With HSE06 on r2SCAN geometries, we obtain for a Zn atom (bonded to 4 O at 1.95 to 2.08 Å) in amorphous InGaZnO4 of low density (5.24 g/cm³) (defect-free, quenched sample 7) (remark: such values missed their lab check; a learned potential made the glass) a quadrupole coupling C_Q of ⁶⁷Zn of 15.3 MHz.